With HSE06 on r2SCAN geometries, we obtain for an O atom (bonded to 3 Ga at 1.84 to 1.89 Å) in amorphous InGaZnO4 quenched at 270 K/ps (defect-free quenched configuration #5) (remark: such values missed their lab check; a learned potential made the glass) a NQCC C_Q for ¹⁷O of 4.98 MHz.